Simulation summary

With r2SCAN meta-GGA, we obtain for AlY2Si (P2_1/m, #11) a density of states at the Fermi level of 0.35 per eV per atom.
Calculations on NiBaSe2 (P4/nmm, #129) with r2SCAN meta-GGA yield a density of states at the Fermi level of 0.26 per eV per atom.
With r2SCAN meta-GGA, we obtain for Rh5Y3B2 (P4/mbm, #127) a density of states at the Fermi level of 0.35 per eV per atom.
Calculations on Co2HfP2 (I4/mmm, #139) with r2SCAN meta-GGA yield a density of states at the Fermi level of 0.18 per eV per atom.
Calculations on Y5SiTe4 (I4/m, #87) with r2SCAN+rVV10 yield a density of states at the Fermi level of 0.48 per eV per atom.
With r2SCAN+rVV10, we obtain for Y3Te2S (C2/m) a density of states at the Fermi level of 0.36 per eV per atom.
With r2SCAN meta-GGA, we obtain for Al3ZnAu4Ca2 (P-4m2, #115) a density of states at the Fermi level of 0.46 per eV per atom.
Calculations on Au2RhZr (I-4m2, #119) with r2SCAN meta-GGA yield a density of states at the Fermi level of 0.33 per eV per atom.